Simulation summary

* Y3Ir2Ge3 [Cmcm]: r²SCAN formation energy -1.02 eV per atom
* LiThON [Pnma]: r²SCAN net magnetic moment 0.00 μB per atom
* Fe<sub>5</sub>(OH)<sub>4</sub>F<sub>6</sub> [P-1, triclinic]: r2SCAN+U largest atomic moment 3.49 μB, magnetisation 0.72 T, lead of parallel spins over the best other order -11.4 meV per magnetic atom
* Ce<sub>3</sub>GeC [Pm-3m, cubic]: r²SCAN net magnetic moment 0.51 μB per atom
* Si2O3(OH)2 [Ccc2]: r²SCAN net magnetic moment 0.00 μB per atom
* NaCu<sub>2</sub>TaSe<sub>4</sub> [Ama2, orthorhombic], non-spin-polarized: GGA-PBE volume 27.3 Å³ per atom
* Pb3PO2F7 [Amm2]: r2SCAN+rVV10 density 7.19 g/cm³, energy above competing phases 21 meV/atom, cohesive energy 4.44 eV/atom
* HfRuTe [F-43m, cubic]: GGA-PBE density 10.82 g/cm³, energy above competing phases 72 meV/atom, cohesive energy 5.79 eV/atom, states at Fermi level 0.01 per eV per atom
* ReClF<sub>4</sub> [Cm, monoclinic]: r2SCAN+rVV10 volume 16.4 Å³ per atom
* defect chalcopyrite HgAl<sub>2</sub>Te<sub>4</sub>: r²SCAN net magnetic moment 0.00 μB per atom
* ThMgCo<sub>4</sub> [F-43m, cubic]: r²SCAN largest atomic moment 1.39 μB, magnetisation 0.57 T, size of the spin polarisation at Fermi level 77 %, lead of parallel spins over the best other order 9.7 meV per magnetic atom
* Rb2BaCdBi2 [Pmc21]: r2SCAN+rVV10 volume 38.8 Å³ per atom
* UGaGe [Cc, monoclinic]: r²SCAN net magnetic moment 0.99 μB per atom
* Mn<sub>3</sub>Ge<sub>2</sub>Te<sub>6</sub> [P-31c, trigonal]: r²SCAN net magnetic moment 0.45 μB per atom
* Cs3PO3S [P21/m]: r²SCAN volume 24.8 Å³ per atom
* SrAg<sub>2</sub>O<sub>4</sub> [I4<sub>1</sub>/a, tetragonal]: r²SCAN density 6.34 g/cm³, energy above competing phases -68 meV/atom, cohesive energy 3.80 eV/atom
* B2 RuGa [Pm-3m]: GGA-PBE net magnetic moment 0.00 μB per atom
* CsCuTe4 [P212121]: r2SCAN+rVV10 mass that the first step takes up as O2 10.2 %
* Sr2Mn2ZnAs2O2 [I4/mmm], double counting: following, kelvin: 600: PBEsol+DMFT at 600 K, paramagnetic gap of the paramagnet by DMFT 0.8 eV, paramagnet's largest lasting local moment along one axis by DMFT 4.5 μB, largest instantaneous local moment along one axis by DMFT 4.59 μB
* GdRuPH [P4/nmm, tetragonal]: r²SCAN net magnetic moment 1.79 μB per atom
* KPt<sub>4</sub>SiAs<sub>2</sub> [P4/mmm, tetragonal], non-spin-polarized: r²SCAN formation energy -0.61 eV per atom
* AgTaSiO<sub>5</sub> [C2/c, monoclinic]: GGA-PBE volume 13.1 Å³ per atom
* Mg3Zn3N4 [I213]: HSE volume 11.8 Å³ per atom
* LiSrInAs2 [P3m1]: r²SCAN formation energy -0.94 eV per atom
* Heusler LaCu<sub>2</sub>In, non-spin-polarized: GGA-PBE bulk modulus 72 GPa
* RbOsOF<sub>4</sub> [C2/m, monoclinic]: r2SCAN+rVV10 shear modulus 31 GPa, Young's modulus 76 GPa
* Y2Se3 [R-3m]: GGA-PBE volume 31.3 Å³ per atom
* Cs2HfTe3 [C2/c]: GGA-PBE net magnetic moment 0.00 μB per atom
* CsBaPaO<sub>4</sub> [I4mm, tetragonal]: GGA-PBEsol net magnetic moment 0.00 μB per atom
* thallium(III) fluoride [P6<sub>3</sub>/m, hexagonal]: HSE calculated band gap 3.72 eV
* Mg<sub>2</sub>CdP<sub>2</sub> [P-4m2, tetragonal]: BEEF-vdW formation energy -0.43 eV per atom
* NaLiBe2N2 [P21]: r2SCAN+rVV10 formation energy -0.86 eV per atom